compound	space group	system	method	calculated minimum direct band gap [eV]
orthorhombic Al2BP3(100) slab	Imm2	d_slab = 7.2 Å	HSE12s	1.576